DFT results

| formula | space group | system | method | result |
|---|---|---|---|---|
| C2H5CdN3O5S | P-1 | (110) surface, ending in H over H, H, H, O, O, CN and H | r2SCAN+rVV10 | E − E_VBM of occupied surface states 0.30 eV; empty surface state depth below EC 0.21 eV; isotropic surface stress f (tensile positive) 0.0 N/m |
| monoclinic ZrO2 | P21/c | F on O's site next to F on O's site | HSE | E_bind for (F_O-F_O)[2+] formed from F_O[+] + F_O[+] (isolated defects minus complex) -0.17 eV; E_bind for (F_O-F_O)[+] formed from F_O[0] + F_O[+] (isolated defects minus complex) 0.08 eV; E_bind for (F_O-F_O)[0] formed from F_O[0] + F_O[0] (isolated defects minus complex) 0.13 eV |
| Sr2CaO3 | P-3m1 | interstitial O | r2SCAN with HSE06 band edges | no-phonon line energy for hole trapping by the defect in charge state -2 2.78 eV; relaxation energy for hole capture in charge state -2 1.27 eV; average phonon energy for hole capture in charge state -2 38 meV; lower-bound estimate of the Huang–Rhys parameter S for hole trapping in charge state -2 33.7; classical barrier for nonradiative hole capture in charge state -2 0.45 eV; luminescence peak if a centre of charge -2 captures a hole radiatively 1.51 eV |
| cubic GaAs | - | antisite As on the Ga sublattice complexed with an In dopant on a Ga site | r²SCAN | double donor level (2+/+) above Ev 0.22 eV; donor level (+/0) above Ev 0.61 eV |